LAK on r2SCAN geometries predicts that an O atom (bonded to 3 In and 1 Zn; 3.75 Å from the defect) at interstitial H (charge -1; as a hydroxyl; nearest metals Zn at 2.5 Å, In at 2.6 Å, In at 2.6 Å, Zn at 2.7 Å and In at 2.9 Å) in amorphous In-Zn oxide (In:Zn = 2:1) (remark: such values missed their lab check; a learned potential made the glass; it may ionize in a larger cell; metals trap two of the electrons, and in HSE06 such forms are almost never as stable as charge +1; includes a lasting rearrangement of the glass) has a C_Q(¹⁷O) of -1.77 MHz.
rev-vdW-DF2 gives the band of the Si-O stretch of OH bonded to Si (the higher in wavenumber of 2 such; one mode per cell) at the reacting site after the step O-H* + HfCp(NMe2)3 → O-Hf(C5H5)(NMe2)2* + HNMe2 on SiO2(101) (α-cristobalite, 4.9 single silanols/nm²) (supercell cross-section 1.6 nm²) (remark: such values missed their lab check in r2SCAN+rVV10; the product may have lower forms) a harmonic vibrational wavenumber ν̃ of 947 cm⁻¹.
PBEsol ΔSCF on r2SCAN+rVV10 geometries gives a Si atom (in H8NSi3; bonded to 2 H and N, and to O of the surface; Si-N 1.76 Å, Si-surface O 1.69 Å) of reacted trisilylamine (split into H8NSi3 (on O and Zn) and H (on Zn)) on hydroxyl-terminated wurtzite ZnO(0001) with bridging OH at a surface density of 5.6 nm⁻² (adsorbed at a surface density of 0.92 × 10¹⁴ per cm²) (remark: not checked against measurements; the slab has an unscreened polarization field; other products may be lower) a Si 2p3/2 core-level shift with respect to gaseous SiH3(NSi2H6) (its Si bound to 3 H and N) of -2.25 eV.
ωB97M-V/SMD//B3LYP-D4 predicts that the aqueous cleavage of the Si-H bond of Si(SiH3)3-H (a cluster model of silicon) by HF2⁻ (1 further explicit water, etchant at 1 mol/L, associative path) (remark: this method missed its lab check; no saddle was found, so a constrained structure stands in for it; with so few waters the separated reactants lie too high, so the etchant seems too reactive) has an electronic energy of transition state 2, where the silicon–hydrogen bond breaks and hydrogen is transferred, relative to infinitely separated reactants of 47.6 kJ/mol.
r2SCAN molecular dynamics predicts that the recoil ejection of O from the surface of initially bare cubic TaN(100), then modified (added O: 5.2 per nm²) (one trajectory with 8.864 eV imparted along the outward normal to the topmost atom, O, held to the surface by 2 O-Ta bonds, 0.77 nm² surface cell at 0 K) has an atomic-sphere-projected spin magnetic moment of the oxygen at 5.39 fs into the trajectory of 0.01 μ_B, an atomic-sphere-projected spin magnetic moment of the oxygen at 11.87 fs into the trajectory of 0.35 μ_B, an atomic-sphere-projected spin magnetic moment of the oxygen at 20.43 fs into the trajectory of 0.92 μ_B, an atomic-sphere-projected spin magnetic moment of the oxygen at 29.12 fs into the trajectory of 1.07 μ_B, an atomic-sphere-projected spin magnetic moment of the oxygen at 41.64 fs into the trajectory of 1.22 μ_B and an atomic-sphere-projected spin magnetic moment of the oxygen at 58.81 fs into the trajectory of 1.30 μ_B.
r2SCAN on HSE06 geometries gives the vacancy–oxygen complex (V_B–O_N) in hexagonal boron nitride (at the measured lattice, charge -1, spin 1/2, about C2v symmetry, nucleus: B with 3 N at 1.40 to 1.49 Å, 1.4 Å from the atom with the most spin, mean of 2 alike) a CQ(¹¹B) of 3.44 MHz and an atomic spin population (Voronoi partitioning) of 0.010 electrons.
r2SCAN with semicore states predicts that an O atom (bonded to 3 In at 2.03 to 2.11 Å) (the higher in coupling of 2 such) in amorphous In-Ga oxide (In:Ga = 2:1) (defect-free, quenched sample 7) (remark: such values missed their lab check; a learned potential made the glass) has a C_Q(¹⁷O) of 5.55 MHz.
r2SCAN+rVV10 gives the reaction Ge-Se + H2S → Ge-SH + H-Se of one molecule with one Ge-Se bond in non-crystalline GeSe2 (local geometry of one site selected for a low transition state: Ge–Se 2.4 Å, Ge–Se–Ge 81°, 4 Se nearest neighbours at the attacked Ge, 2 Ge at the leaving Se) (remark: barely checked against measurements; a learned potential made the glass; probably about 0.2 eV too low, to judge by coupled cluster on molecules) a saddle-point energy (isolated molecule + pristine glass taken as zero) of 0.62 eV and an E_act with respect to the molecule's most favorable state next to the bond of 1.05 eV.
r2SCAN ΔSCF on r2SCAN+rVV10 geometries gives a surface Al atom (bonded to 5 O, and to Cl of the adsorbate; 1.6 Å below the adsorbate-free surface's top heavy atom) beside reacted HCl (split into Cl (on Al) and H (on O)) on hydroxylated α-Al2O3(1-102), with 4.1 terminal OH and 4.1 bridging OH per nm² (coverage 0.82 per nm²) (remark: its lab check passed, but had no case like this; other products may be lower) a XPS chemical shift of Al 2p3/2 from the substrate component of 0.44 eV, an initial-state term of ΔEB(Al 2p3/2) relative to the substrate line of 0.33 eV and a final-state (screening) contribution to the Al 2p3/2 binding energy shift from the substrate line of 0.11 eV.
r2SCAN on HSE06 geometries predicts that a tantalum substitutional on hafnium (Ta_Hf) in HfO2 (hafnium oxide) (space group Pca21) (charge -1, spin 1, about C1 symmetry, nucleus: O with 3 Hf at 2.03 to 2.14 Å, 3.54 Å from the atom with the most spin) (remark: the electron may be partly the host's own; in a test radical the isotropic part was over 25% off the all-electron value) has an isotropic hyperfine parameter a for ¹⁷O of -5.79 MHz and an A_dip(¹⁷O) (A∥ = A_iso + 2A_dip) of -1.09 MHz.
r2SCAN+rVV10//rev-vdW-DF2 predicts that the reaction HfHCpCl* → HfH(Cp)* + Cl* on Hf/N-terminated HfN(100) (remark: the same calculation in rev-vdW-DF2 missed its lab check) has an activation energy from the adsorbed reactant of 0.89 eV.
r2SCAN meta-GGA predicts that Ni2Al3 (space group P-3m1) (D513 structure, in tension along [0001], other stresses relaxed) has a volume strain εV in tension at ε = 1% of 0.6 %, a volume strain εV in tension at ε = 2.5% of 1.5 %, a volume strain εV in tension at ε = 5% of 3.0 %, a volume strain εV in tension at ε = 7.5% of 4.4 %, a volume strain εV in tension at ε = 10% of 5.8 % and a volume strain εV in tension at ε = 12.5% of 7.2 %.
HSE06 on r2SCAN geometries predicts that B on Si's site at the threading edge (a-type) dislocation in SiC (space group P63mc) (4H polytype, Burgers vector 1/3⟨11-20⟩, line along [0001], glide plane (1-100), lowest core structure found, one defect per 10.1 Å of line) (remark: the same calculation in r2SCAN missed its lab check in Si; the core shifts or is rebuilt, so it depends on the defects' spacing; may not be converged with the cell's size; a better reconstructed core would probably bind less) has a segregation energy to the dislocation for charge state -1, sign chosen so that positive means attraction of 2.39 eV and a segregation energy to the dislocation for charge state 0, sign chosen so that positive means attraction of 3.60 eV.
ωB97M-V/SMD//B3LYP-D4 predicts that the aqueous cleavage of the Si-O bond of Si(OH)3-OGa(OH)2(H2O) (a cluster model of a silicate of Ga) by HF (3 further explicit waters, etchant at 1 mol/L, associative path) (remark: this method missed its lab check; includes the metal's uptake of water; the metal may hold too few waters; forms with a further bridge, which can be much lower, were left out) has a reactant-complex free energy at 25 °C, referenced to the free reactants of -13.0 kJ/mol.
transition-state theory on HSE06-D3(BJ)//r2SCAN+rVV10 with a CCSD(T) cluster correction gives the etch step (*Si)3SiCl + H2O(g) → (*Si)2SiCl(OH) + *SiH (H2O breaking the Si-Si back bond) on Si(111) surface with each topmost Si atom bonded to one Cl atom (supercell cross-section 1.15 nm²) (remark: r2SCAN+rVV10 missed its lab check on barriers) a log10 of the elementary-step rate per free surface site in s⁻¹ from the gas at p = 1 Torr and T = 25 °C of -37.4, a log10 of the elementary-step rate per free surface site in s⁻¹ from the gas at p = 1 Torr and T = 250 °C of -20.4 and a log10 of the elementary-step rate per free surface site in s⁻¹ from the gas at p = 1 Torr and T = 600 °C of -11.2.
one-shot HSE06 on r2SCAN+rVV10 orbitals and geometries gives an unsupported (-201) thin film of β-phase (C2/m) Ga2O3 with a thickness of 6 cation layers (2×1, peroxide-type O adatoms, 2 per face per 45 Å² cell, cell for indices 12.2 × 3.0 × 5.8 Å) (remark: this method missed its lab check; the k-mesh can miss a band edge) an ionization energy (IE) from the bulk VBM to the mean vacuum level of the two faces of 10.61 eV.